{"compound": "HfZrO4", "space_group": "Pc", "system": "F on O's site next to Sr on Hf's site, polar orthorhombic phase, Hf and Zr in alternate (001) planes, charge -1, on the O site with 2 Hf at 2.04 to 2.13 Å and 1 Zr at 2.17 Å, atom: F with 1 Hf at 2.15 Å, 1 Zr at 2.15 Å, 1 Sr at 2.26 Å and 5 O at 2.35 to 2.77 Å, part of the defect", "method": "PBEsol ΔSCF on r2SCAN geometries", "remark": "such values missed their lab check, which had only other elements", "F 1s BE shift referenced to the fluorine-on-oxygen defect with charge +1 [eV]": -0.43}